1. Pd2PtCd (Cmmm): r2SCAN states at Fermi level with spin-orbit coupling 0.59 per eV per atom
2. monoclinic CO3RbTl (C2/m): r2SCAN energy above hull 4 meV/atom, cohesive energy 4.71 eV/atom, density 4.91 g/cm³, formation energy with spin-orbit coupling -1.527 eV/atom
3. cubic radium europium molybdenum oxide Ra2EuMoO6 (Fm-3m): HSE06 computed gap of one spin 3.79 eV
4. orthorhombic ordered BaSn1.5Ge0.5 (Pmm2): r2SCAN field gradient Vzz (Ge) -7.14 ×10²¹ V/m², field gradient's asymmetry (Ge) 0.81, quadrupole coupling size (Ge) 33.8 MHz, highest NQR line (Ge) 5.33 MHz
5. monoclinic yttrium copper palladium oxide Y2CuPdO6 (P21/c): r2SCAN+U other spins edge below the valence band top 0.14 eV, other spins edge above the conduction band bottom 0.74 eV
6. C18H12F3NO3 (P-1): r2SCAN+rVV10 distance to the next valence band 0.01 eV
7. Zr3Ni4Sb2As2 (I-42m): r2SCAN nearest neighbours (Zr–Ni) 2.50 Å, nearest neighbours (Ni–Sb) 2.53 Å, nearest neighbours (Ni–As) 2.54 Å
8. tetragonal intermetallic TiNbMoZn (P4mm): r2SCAN computed band gap 0.00 eV
9. rhombohedral silver nickel fluoride AgNiF6 (R-3): r2SCAN+U shear modulus 27.0 GPa, Young's modulus 65.1 GPa, Poisson ratio 0.21, density 4.75 g/cm³, hydrostatic bulk modulus 32.9 GPa, universal anisotropy index 3.7
10. tetragonal zirconium niobium nickel germanide ZrNbNi2Ge4 (P4mm): r2SCAN permittivity at 633 nm (ε1) 2.9, permittivity at 633 nm (ε2) 25
11. tetragonal strontium chromium americium oxide SrCrAmO4 (I4mm): r2SCAN+U magnetic moment 0.00 μB/atom
12. orthorhombic intermetallic Zr2PtGa3 (Fmmm): r2SCAN mean Bader basin volume (Zr) 14.7 Å³, mean Bader basin volume (Pt) 23.7 Å³, mean Bader basin volume (Ga) 17.2 Å³